Calculated properties

ωB97X-D3(BJ) run on gas-phase protolysis Ta((CH3)3CN)(N(CH3)2)3 + HCl → Ta((CH3)3CN)(N(CH3)2)2Cl + HN(CH3)2 finished: Ta-Cl distance (new bond, first product) = 2.35 Å, first-product Mayer bond order for the newly created Ta–Cl bond = 1.00, Ta Hirshfeld charge (first product) = 0.64 e, r_H–N (new bond in product 2) = 1.01 Å, Mayer bond order of the second product's new hydrogen–nitrogen bond = 0.98
ωB97X-D3(BJ) run on gaseous TaCl3(OH)⁺, singlet, cation of: trichloro(hydroxo)tantalum finished: r(Ta-Cl) (center to ligand) = 2.214 Å, R_Ta–O = 1.802 Å, θ(Cl–Ta–Cl) = 109 °, Cl-Ta-O bond angle = 110 °
ωB97X-D3(BJ) run on gaseous TaCl3(OtBu)⁺, singlet, cation of: (tert-butoxo)trichlorotantalum finished: r(Ta-Cl) (center to ligand) = 2.228 Å, R_Ta–O = 1.769 Å, θ(Cl–Ta–Cl) = 111 °, Cl-Ta-O bond angle = 108 °
ωB97X-D3(BJ) run on encounter complex of TaCl5 and (CH3)3CNH2 in the gas-phase protolysis yielding Ta((CH3)3CNH)Cl4 and HCl, singlet finished: scissile Ta–Cl bond distance = 2.33 Å, Mayer bond index of the Ta-Cl bond that the reaction cleaves = 1.11, scissile H–N bond distance = 1.02 Å, Mayer bond index of the H-N bond that the reaction cleaves = 0.95, Ta-N bond distance (bond that forms during the reaction) = 2.34 Å, MBO of the Ta–N bond that forms in the reaction = 0.43